DFT results

r2SCAN+SOC gives the (001) surface of GaO [P41212] (9.0 Å film) a workfunction of 5.36 eV.
LDA predicts that the (110) FeGaAl surface [No. 107] (10.7 Å film) (remark: doubtful) has a workfunction of 4.61 eV.
PBEsol gives a (10-10) film of Cu5Al (about 8 Å thick ({11-20} on the underlying hexagonal axes), with Ag for the outermost Cu) a workfunction of 4.32 eV.
r2SCAN gives the (110) YZn₄Ga₂ surface [No. 65] (7.7 Å film) a workfunction of 4.41 eV.
PBEsol gives the (110) surface of CsCl-type LuCd [Pm-3m] (10.2 Å film) a workfunction of 3.87 eV.
PBEsol gives a (100) film of YFe4Ge2 (about 7 Å thick, with Sn for the outermost Ge) a workfunction of 4.48 eV.
rMS-RPBEl gives a (001)-oriented film of La₃Pt₃P₂ (about 8 Å thick (on the ordered crystal's own axes), with Ag for the outermost Pt) a workfunction of 3.29 eV.
PBEsol gives the (100) Ta₄Mn surface [No. 87] (10.8 Å film) a workfunction of 4.01 eV.
LDA gives the (110) Pd₈Cu surface [No. 139] (17.3 Å film) a workfunction of 5.41 eV.
PBEsol predicts that the (010) Hf₂Ti₃Ge₄ surface [No. 14] (10.3 Å film) has a workfunction of 3.49 eV.
r2SCAN predicts that the (001) La₂I₅ surface [No. 11] (14.7 Å film) has a workfunction of 3.98 eV.
AM05 gives the (100) TiNi₂Cu surface [No. 59] (8.3 Å film) a workfunction of 4.42 eV.
PBEsol predicts that the (101̄0) ScIrSn surface [No. 189] (13.0 Å film) has a workfunction of 4.11 eV.
r2SCAN predicts that the (110) surface of Fe6Co [I4/mmm] (5.9 Å film) has a workfunction of 4.91 eV.
HSE06 predicts that a (110)-oriented film of TiNbVIr (about 13 Å thick, with Ru for the outermost Ir) has a workfunction of 4.43 eV.
r2SCAN predicts that the (11-20) surface of Sn2AsTe [R-3m] (8.4 Å film) has a workfunction of 4.74 eV.